A 2D sheet of ordered WSe₀.₅Te₁.₅ (Pm) (2 layers) was studied in rVV10, where its cleavage energy equals 0.42 J/m2.